Computed values

Q: What does HSE06 give for Fe_La in hexagonal lanthanum oxide (charge +3, spin 2, about C1 symmetry, nucleus: O with 1 Fe at 1.70 Å and 3 La at 2.65 to 2.94 Å, 1.7 Å from the atom with the most spin) (remark: this charge is never the stable one; a lower, rearranged state exists)?
A: The smallest-magnitude principal value of the ¹⁷O hyperfine tensor is 10.0 MHz, the intermediate-magnitude principal value of the ¹⁷O hyperfine tensor is -18.5 MHz, the ¹⁷O A-tensor eigenvalue of largest magnitude is -20.0 MHz and the core contribution to the ¹⁷O Fermi contact term is 4.30 MHz.

Task: estimate the HSE06 result for a Hf_Ga-Zn_Ga pair in monoclinic gallium oxide (charge +1, spin 1/2, on the Ga site with 4 O at a mean 1.84 Å and the Ga site with 6 O at a mean 2.00 Å, about C1 symmetry, nucleus: O with 3 Ga at 1.87 to 2.03 Å, 2.38 Å from the atom with the most spin).
Answer: smallest-magnitude principal value of the ¹⁷O hyperfine tensor -13.4 MHz, intermediate-magnitude principal value of the ¹⁷O hyperfine tensor -13.5 MHz, ¹⁷O A-tensor eigenvalue of largest magnitude -143 MHz and core contribution to the ¹⁷O Fermi contact term 37.1 MHz

Task: estimate the HSE06 result for a Hf_Y-Hᵢ pair in cubic yttrium oxide (space group #206) (charge +1, spin 1/2, on the Y site with 6 O at a mean 2.28 Å, about C1 symmetry, nucleus: O with 4 Y at 2.24 to 2.33 Å and 1 H at 2.52 Å, 2.52 Å from the atom with the most spin) (remark: this charge is never the stable one).
Answer: smallest-magnitude principal value of the ¹⁷O hyperfine tensor -4.37 MHz, intermediate-magnitude principal value of the ¹⁷O hyperfine tensor -4.46 MHz, ¹⁷O A-tensor eigenvalue of largest magnitude -30.7 MHz and core contribution to the ¹⁷O Fermi contact term 7.29 MHz

Task: estimate the HSE06 result for a Zn_Al-Zn_Al pair in alpha-alumina (space group #167) (charge 0, spin 1, about Ci symmetry, nucleus: O with 3 Al at 1.83 to 1.94 Å and 1 Zn at 1.91 Å, 3.01 Å from the atom with the most spin, mean of 2 alike) (remark: HSE06, which gave the structure, may spread the hole too far).
Answer: smallest-magnitude principal value of the ¹⁷O hyperfine tensor 0.06 MHz, intermediate-magnitude principal value of the ¹⁷O hyperfine tensor 0.17 MHz, ¹⁷O A-tensor eigenvalue of largest magnitude -11.1 MHz and core contribution to the ¹⁷O Fermi contact term 2.99 MHz

Task: estimate the HSE06 result for a Sn_In-Zn_In pair in c-indium oxide (charge +1, spin 1/2, on the In site with 6 O at a mean 2.19 Å and the In site with 6 O at a mean 2.19 Å, about C1 symmetry, nucleus: O with 4 In at 2.15 to 2.29 Å, 2.66 Å from the atom with the most spin) (remark: a lower, rearranged state exists).
Answer: smallest-magnitude principal value of the ¹⁷O hyperfine tensor 2.78 MHz, intermediate-magnitude principal value of the ¹⁷O hyperfine tensor 3.16 MHz, ¹⁷O A-tensor eigenvalue of largest magnitude -43.2 MHz and core contribution to the ¹⁷O Fermi contact term 13.2 MHz

Q: What does HSE06 give for a vacancy of O next to a vacancy of O in InGaZnO4 (space group P2/m) (Ga and Zn ordered in rows, charge +1, spin 1/2, on the O site with 3 In and 1 Zn at a mean 2.12 Å and the O site with 3 In and 1 Zn at a mean 2.12 Å, about C2h symmetry, nucleus: O with 1 Ga at 1.95 Å and 3 In at 2.18 to 2.26 Å, 2.18 Å from the atom with the most spin, mean of 4 alike) (remark: this charge is never the stable one)?
A: The smallest-magnitude principal value of the ¹⁷O hyperfine tensor is -15.9 MHz, the intermediate-magnitude principal value of the ¹⁷O hyperfine tensor is -17.2 MHz, the ¹⁷O A-tensor eigenvalue of largest magnitude is -30.3 MHz and the core contribution to the ¹⁷O Fermi contact term is 2.88 MHz.

Task: estimate the HSE06 result for Os_Ti in rutile titanium dioxide (space group #136) (charge -1, spin 1/2, about C2h symmetry, nucleus: O with 2 Ti at 1.89 to 1.95 Å and 1 Os at 2.02 Å, 2.02 Å from the atom with the most spin, mean of 2 alike).
Answer: smallest-magnitude principal value of the ¹⁷O hyperfine tensor 3.16 MHz, intermediate-magnitude principal value of the ¹⁷O hyperfine tensor 5.51 MHz, ¹⁷O A-tensor eigenvalue of largest magnitude -13.3 MHz and core contribution to the ¹⁷O Fermi contact term 4.18 MHz

Task: estimate the HSE06 result for a Sc_Hf-Zr_Hf pair in monoclinic hafnium oxide (charge 0, spin 1/2, about C1 symmetry, nucleus: O with 3 Hf at 2.03 to 2.16 Å, 2.76 Å from the atom with the most spin).
Answer: smallest-magnitude principal value of the ¹⁷O hyperfine tensor 0.42 MHz, intermediate-magnitude principal value of the ¹⁷O hyperfine tensor 0.82 MHz, ¹⁷O A-tensor eigenvalue of largest magnitude -26.9 MHz and core contribution to the ¹⁷O Fermi contact term 7.68 MHz

Task: estimate the HSE06 result for a Nb_Zr-Si_Zr pair in monoclinic zirconia (space group #14) (charge 0, spin 1/2, about C1 symmetry, nucleus: O with 3 Zr at 2.13 to 2.21 Å and 1 Nb at 2.24 Å, 2.24 Å from the atom with the most spin).
Answer: smallest-magnitude principal value of the ¹⁷O hyperfine tensor -2.55 MHz, intermediate-magnitude principal value of the ¹⁷O hyperfine tensor 3.86 MHz, ¹⁷O A-tensor eigenvalue of largest magnitude 5.13 MHz and core contribution to the ¹⁷O Fermi contact term 0.52 MHz

Q: What does HSE06 give for a Ga_Hf-W_Hf pair in ordered Hf₀.₅Zr₀.₅O₂ (space group #7) (polar orthorhombic phase, Hf and Zr in alternate (001) planes, charge 0, spin 1/2, about C1 symmetry, nucleus: O with 1 Ga at 2.07 Å, 2 Zr at 2.17 to 2.32 Å and 1 W at 2.21 Å, 2.21 Å from the atom with the most spin)?
A: The smallest-magnitude principal value of the ¹⁷O hyperfine tensor is 1.77 MHz, the intermediate-magnitude principal value of the ¹⁷O hyperfine tensor is 3.33 MHz, the ¹⁷O A-tensor eigenvalue of largest magnitude is -9.59 MHz and the core contribution to the ¹⁷O Fermi contact term is 2.09 MHz.